First-principles data

[transition-state theory on r2SCAN+rVV10] bare W(110) slab, reaction HfCp(NMe2)3 → C11H22HfN3* + H* (by C-H scission; HfCp(NMe2)3 = (cyclopentadienyl)tris(dimethylamido)hafnium) at a full inhibitor layer of trimethoxy(phenyl)silane (bound by SiPh(OMe)3 → SiC9H13O3* + ½ H2; 1.3 per nm²), less one molecule per cell,, at a gas pressure of 10 Pa, in a 1.48 nm² simulation cell (remark: not checked against measurements; a spectator ligand has slipped on or left its metal; an unconfirmed saddle; assumes that the H is carried off; with estimated vibrations): log10 of the net rate per site in s⁻¹ at 150 °C, ignoring competing reactions = 4.1, log10 of the net rate per site in s⁻¹ at 250 °C, ignoring competing reactions = 4.1, log10 of the net rate per site in s⁻¹ at 350 °C, ignoring competing reactions = 4.0
[r2SCAN+rVV10] atomically adsorbed oxygen on bare β-Si₃N₄(0001), adsorbate density 0.67 nm^-2 (remark: not checked against measurements; the surface is metastable, as it has a lower form; a bond of the surface opens): ΔE_ads (negative means binding) = -4.42 eV, E(adsorbate/surface) − E(surface) − ½E(O₂) = -1.59 eV
[r²SCAN] amorphous In-Ga-Zn oxide (In:Ga:Zn = 1:3:2), Ga atom (bonded to 4 O; 3.27 Å from the defect) at an O vacancy (charge 0; the missing O was bonded to 2 In and 1 Ga; nearest metals In at 1.6 Å, Ga at 1.9 Å, In at 2.0 Å, Ga at 3.2 Å and Ga at 3.2 Å) (remark: not checked against measurements; a learned potential made the glass; with the core hole its sign may differ): Ga 1s XPS binding energy shift (initial-state approximation) referenced to the mean of all Ga sites in the defect-free film = 0.13 eV, Ga 1s binding energy shift without final-state effects, relative to the same atom in the absence of the defect = 0.20 eV
[transition-state theory on optB88-vdW//r2SCAN+rVV10] bare (100) face of TiN, reaction RuO4 → RuO3* + O* at a full inhibitor layer of benzotriazole (bound by benzotriazole → C6H4N3* + ½ H2; 5.0 per nm²), at a gas pressure of 10 Pa, in a 1.78 nm² simulation cell (remark: not checked against measurements; from a constrained structure, not a true saddle; the adsorbed precursor is ionized, so this holds only at about one per cell; the final products' energy is unknown; the top may be a constrained point on the way into the layer; with estimated vibrations): log10 of the net rate per site in s⁻¹ at 150 °C, ignoring competing reactions = -29.2, log10 of the net rate per site in s⁻¹ at 250 °C, ignoring competing reactions = -23.5, log10 of the net rate per site in s⁻¹ at 350 °C, ignoring competing reactions = -19.6
[r²SCAN] amorphous In-Zn oxide (In:Zn = 1:3), Zn atom (bonded to 4 O; 3.31 Å from the defect) at interstitial H (charge -1; as H on metal; nearest metals Zn at 1.7 Å, Zn at 1.8 Å, Zn at 2.5 Å, Zn at 2.6 Å and Zn at 3.0 Å) (remark: such values missed their lab check; a learned potential made the glass; usually not the lowest form at this charge; includes a lasting rearrangement of the glass): nuclear quadrupole coupling constant C_Q of ⁶⁷Zn = 25.6 MHz, η (EFG) = 0.73
[PBE0-D3(BJ)/SMD//B3LYP-D4] silicon nitride Si-N hydrolysis (aqueous, H₂PO₄⁻-assisted, cluster model Si(OH)₃-N(SiH₃)₂), with 3 extra explicit water molecules and 1 M etchant, via an associative route (remark: this method missed its lab check; the change with temperature is unreliable; ωB97M-V's Si-N barriers are far below those from measured etch rates): per-bond log10 TST rate (rate in s⁻¹) for 1 M etchant at T = 80 °C = -0.9, per-bond log10 TST rate (rate in s⁻¹) for 1 M etchant at T = 160 °C = -0.3
[GGA-PBEsol] Al-substituted rutile TiO₂ with interstitial hydrogen (8-f.u. supercell, 1 Al_Ti, 1 H_i), lowest-energy config. found, (101) film strained to match MoO₂, s.g. P1, ideal rutile axes, monodomain, 0 K, const. strain (remark: the same calculation in r2SCAN+rVV10 missed its lab check; for one orientation of the dopants; the cell is polar, so this may be a frozen ferroelectric's response; r2SCAN+rVV10 missed a lab check of how strain shifts anatase's soft mode; undoped rutile TiO2 comes out much too soft): induced polarization along the film normal at E = 1 MV/cm (softer bias polarity) = 6.61 μC/cm2, electrostatic energy density stored at 1 MV/cm in the dielectrically softer direction along the film normal = 3.31 J/cm³
[DD-r2SCAN] m-ZrO₂, zirconium–oxygen divacancy (V_Zr–V_O), global-minimum configuration found for each charge state (remark: the supercell may bias an open shell's anisotropy; not checked against measurements): lowest principal elastic dipole moment at charge -3 and E_F = E_v (positive sign: defect expands the lattice) = 1.9 eV, elastic dipole tensor, middle principal component, q = -3, E_F at VBM, positive if the defect expands the lattice = 4.8 eV, elastic dipole tensor, max. principal value (q = -3, E_F at VBM, > 0 for expansion) = 17.3 eV
[TASK on r2SCAN+rVV10 geometries] 2H-WSe2 (P63/mmc) with As on 1% of the Se sites (3.2×10²⁰ cm⁻³), bulk layered crystal, periodic array of neutral dopants, at the undoped r2SCAN+rVV10 lattice, no spin-orbit coupling (remark: the same calculation in HSE06 missed its lab check): hole optical mass from rigid-band filling of the pure host to the same carrier concentration = 0.819 m_e, unscreened plasma energy of the undoped host in the rigid-band approximation at the same hole concentration = 0.737 eV
[r²SCAN] 4H-SiC (P6₃mc), Te dopant on a C site, 4H structure, k site of the C sublattice, defect charge +2: minimum principal value of the onsite force-constant tensor Φ_ii of the tellurium atom = 25.7 eV/Å², intermediate principal on-site spring constant k_mid of tellurium = 25.7 eV/Å², on-site force constant of Te along the stiffest direction = 26.1 eV/Å²
[rev-vdW-DF2//r2SCAN+rVV10] bare Co(0001) slab, (cyclopentadienyl)tris(dimethylamido)hafnium adsorbed, slab cell with a surface area of 0.84 nm² (remark: this method missed its lab check on desorption; crowded by its periodic images): energy of molecular adsorption, with negative values meaning bound = -1.52 eV
[rev-vdW-DF2] SiH3I adsorbed on Si-terminated C49-TiSi2(021) (axes a < c < b) (remark: some starts fell apart, so it may be short-lived): d_min(Si–Ti), adsorbate Si to surface Ti = 3.00 Å, d_min(H–Ti), adsorbate H to surface Ti = 1.90 Å, d_max(Si-H) within the adsorbate = 1.56 Å, r(Si–I) within the adsorbate = 2.48 Å
[r2SCAN ΔSCF on r2SCAN+rVV10 geometries] fluorinated hexagonal La2O3(0001), with 15.0 F per nm², surface O atom (bonded to 4 La; 2.3 Å below the surface's top heavy atom) (remark: its lab check passed, but had no case like this; one of several forms of this termination; the surface is metastable, as it has a lower form; a little less sure, as it converged slowly): O 1s binding energy (referenced to the vacuum level, calibrated to one measured line) = 534.58 eV
[RPBE] Al2 Lu1 (Fd3̄m), paired Al and Lu vacancies (remark: the same calculation in r2SCAN missed its lab check on diffusion in compounds): activation barrier for hopping = 0.67 eV, activation energy for diffusion (formation + migration), stoichiometric crystal at 300 °C = 3.64 eV
[HSE06 on r2SCAN geometries] gallium zinc oxide (amorphous, 1 Ga per 5 Zn), Zn atom (neighbours O at 1.91, 1.92 and 1.95 Å; nearest metal Zn at 2.89 Å; 1.85 Å from the defect) at an O vacancy (charge +1; the missing O was bonded to 1 Ga and 2 Zn; nearest metals Ga at 1.7 Å, Zn at 1.9 Å, Zn at 2.0 Å, Ga at 3.1 Å and Zn at 3.2 Å) (remark: not checked against measurements; a learned potential made the glass; the isotropic part lacks core polarization; this form is never the stable one in HSE06): isotropic part of the ⁶⁷Zn hyperfine interaction = 36.4 MHz, smallest-magnitude ⁶⁷Zn A-tensor principal component = 30.2 MHz, ⁶⁷Zn hyperfine coupling A_yy (intermediate-magnitude principal value) = 31.7 MHz, zinc-67 principal hyperfine parameter A of largest magnitude = 47.4 MHz
[r2SCAN+rVV10] Ru(0001) surface with a 1/4 ML p(2×2) oxygen adlayer in hcp hollow sites, surface Ru atom (bonded to H and 9 Ru; 1.2 Å below the adsorbate-free surface's top heavy atom; one of 3 alike) beside intact adsorbed AlEt3, 0.99 nm⁻² coverage: interatomic distance between bonded Ru and H atoms = 1.97 Å, minimum bond distance r_min(Ru–Ru) = 2.57 Å, longest Ru-Ru bond distance = 2.71 Å